Simulation summary

## the gas-phase dissociative electron attachment e⁻ + HfF4(C2H4) → HfF3(C2H4)⁻ + F
ωB97M-V//ωB97X-D3(BJ) results
remark: not checked against measurements
minimum energy thermochemically required for the reaction at 0 K: 4.22 eV

## 4H-carborundum, defect pair of a P dopant on a Si site and N at an interstitial site, 4H polytype, charge 0, on the Si site with 4 C at 1.89 to 1.90 Å, atom: P with 1 N at 1.57 Å and 3 C at 1.79 to 1.81 Å, part of the defect
PBEsol ΔSCF on r2SCAN geometries results
remark: such values missed their lab check, which had only other elements
P 2p core-level shift with respect to P_Si in the +1 charge state: -0.81 eV

## perovskite SrTiO3 with 1 La for Sr and 1 Ga for Ti in 8 formula units, one quasi-random cell, stress-free, space group P1, pseudocubic axes a ≤ b ≤ c
DFT (PBEsol) results
remark: the same calculation in PBEsol on the r2SCAN+rVV10 structure missed its lab check
electronic dielectric constant along a: 5.96
ion-clamped dielectric constant along b: 5.96
high-frequency dielectric constant along c: 6.00

## unsupported (201) nanosheet comprising 8 cationic layers of antipolar Pbca-HfO2, indexed on a 10.0 × 5.2 × 5.0 Å cell, bare
r2SCAN+rVV10 results
remark: not checked against measurements; the k-mesh can miss a band edge
Eea relative to the bulk conduction-band edge (mean of both sides): 1.63 eV

## Si(001)/nitrided SiO2/HfO2 stack, O atom (bonded to 1 Si at 1.62 Å and 2 Hf at 2.11 to 2.31 Å; 0.2 Å into the amorphous SiO2 from the SiO2/HfO2 interface nearest the channel's lower face) in a stack
HSE06 hybrid DFT results
remark: one small model of the interface
O IAO charge (ground state): -0.86 e

## the gas-phase dissociative electron attachment e⁻ + Si(O)Me → SiMe⁻ + O
r2SCAN-D4//ωB97X-D3(BJ) results
remark: not checked against measurements
minimum energy thermochemically required for the reaction at 0 K: 5.32 eV

## amorphous SiO2 with 4.1 OH per nm², tetraisopropoxohafnium adsorbed on a full inhibitor layer of bis(dimethylamino)dimethylsilane (bound by SiMe2(NMe2)2 + H* → SiC4H12N* + C2H7N; 2.1 per nm²), 1.45 nm² cell
transition-state theory on rev-vdW-DF2//r2SCAN+rVV10 results
remark: not checked against measurements; one patch of a glass that a learned potential made; the slab has a lower form; with estimated vibrations
150 °C rate constant for desorption as the intact molecule, as log10(k/s⁻¹): 11.7

## NH2/NH-terminated β-Si3N4(0001) (6.0 NH2/nm², 6.0 NH/nm²), etch step (*N)2(*NH)SiF + H2O(g) → (*N)2SiF(OH)···*NH2 (H2O adding across the Si-N back bond (to *NH); biaxially strained by +2%), 1.56 nm² cell
rev-vdW-DF2//r2SCAN+rVV10 results
remark: not checked against measurements
initial-state adsorption energy Ead (negative for binding): -0.41 eV
E_rxn (product minus isolated reactants): 0.53 eV